Simulation summary

At the transition-state theory on r2SCAN+rVV10 level, the reaction [C8H17O3P]H* + Hf(NMe2)4 → [C8H17O3P]Hf(NMe2)3* + HNMe2 (Hf(NMe2)4 = tetrakis(dimethylamido)hafnium) at a full inhibitor layer of octylphosphonic acid (bound by OctPO3H2 + OH* → PC8H18O3* + H2O; 4.1 per nm²), less one molecule per cell, on amorphous SiO₂ with 4.1 OH/nm² (1.45 nm² periodic slab, gas held at 10 Pa) (remark: not checked against measurements; a higher saddle may lie on the way; an unconfirmed saddle; one patch of a glass that a learned potential made; the reference layer relaxed to a lower form; the slab has a lower form; with estimated vibrations) shows a Arrhenius activation energy of the reaction from the adsorbed state (250 °C) of 0.35 eV, a log10 of the prefactor of the reaction from the adsorbed state in s⁻¹ (250 °C) of 12.3, a log10 of the rate constant of the reaction from the adsorbed state in s⁻¹ (250 °C) of 8.9, a log10 of the reverse rate constant in s⁻¹ (250 °C) of 2.1 and a log10 of the reaction probability per collision (250 °C) of -3.1.
At the transition-state theory on ωB97M-V//r2SCAN+rVV10 level, the reaction O-H* + HfCl4 → O-HfCl3* + HCl at a full inhibitor layer of FC6H4NH2 (bound by FC6H4NH2 + OH* → C6H5NF* + H2O; 3.3 per nm²), less one molecule per cell, on amorphous HfO₂ with 6.7 OH/nm² (1.19 nm² periodic slab, gas held at 10 Pa) (remark: not checked against measurements; one patch of a glass that a learned potential made; with estimated vibrations) shows a Arrhenius activation energy of the reaction from the adsorbed state (250 °C) of 1.75 eV, a log10 of the rate constant of the reaction from the adsorbed state in s⁻¹ (250 °C) of -3.8, a log10 of the reverse rate constant in s⁻¹ (250 °C) of 8.1 and a log10 of the reaction probability per collision (250 °C) of 0.0.